Computed values

Q: What does r²SCAN+U give for Sr2CoHfO6 (space group P4/mmm, #123)?
A: The atomic volume is 13 Å3/atom.

Q: What does r²SCAN+rVV10 give for Cs2Rb3AgCl6 (space group C2/m, #12)?
A: The n-type DOS effective mass is 0.48 mₑ, the N_c at 300 K is 8.3e+18 per cm³, the energy separation to the next conduction band is 2.05 eV, the hole eff. mass is 34 mₑ, the DOS effective mass m*_DOS (holes) is 18 mₑ and the VB effective density of states at 300 K is 1.9e+21 per cm³.

Task: estimate the r²SCAN+U result for Fe2ScTiO6 (space group R3, #146).
Answer: first-order pressure coefficient of the electronic gap -9.7 meV/GPa, computed band-gap deformation potential dE_g/d ln V 1.92 eV, computed V(∂E_g^dir/∂V) 1.11 eV, log-log slope of magnetic moment versus volume 0.13 and bulk modulus −V(∂P/∂V) 197 GPa

Task: estimate the r²SCAN result for ScTiW2C3 (space group Cm, #8).
Answer: ε_2^inter(0.5 eV) 40, ε_2^inter(0.75 eV) 25, ε_2^inter(1 eV) 20, ε_2^inter(1.25 eV) 23, ε_2^inter(1.5 eV) 22 and ε_2^inter(2 eV) 19

Q: What does r²SCAN give for KCo2S2 (space group I4/mmm, #139)?
A: The modulus of rigidity (G) is 30.4 GPa, the Young's modulus of elasticity is 76.5 GPa, the Poisson's ratio is 0.26, the ρ is 3.98 g/cm³, the bulk modulus −V(∂P/∂V) is 51.3 GPa and the A^U is 0.49.

Q: What does r²SCAN shifted to the HSE06 gap + SOC give for Rb2PbSnBr6 (space group P21/c, #14)?
A: The computed onset energy in excess of the band gap E_g is 0.19 eV, the direct-transition absorption onset at α = 10 × 10⁴ cm⁻¹ is 2.68 eV, the direct optical absorption coefficient α at λ = 589 nm is 3.6 per μm and the ideal PCE at 0.5 μm absorber thickness (direct transitions only) is 25.8 %.

Q: What does r²SCAN+rVV10 shifted to the HSE06 gap give for Na2In2SeS3 (space group C2, #5)?
A: The direct-transition absorption onset at α = 1 × 10⁴ cm⁻¹ is 2.92 eV, the computed onset energy in excess of the band gap E_g is 0.09 eV, the direct-transition absorption onset at α = 10 × 10⁴ cm⁻¹ is 3.83 eV, the direct optical absorption coefficient α at λ = 589 nm is 0.00 per μm and the ideal PCE at 0.5 μm absorber thickness (direct transitions only) is 5.3 %.

Q: What does r²SCAN give for LiHfAu (space group P4/nmm, #129)?
A: The first-neighbor distance r(Li–Li) is 2.73 Å, the nearest-neighbour bond length d(Li–Au) is 2.78 Å and the nearest-neighbour bond length d(Hf–Au) is 2.87 Å.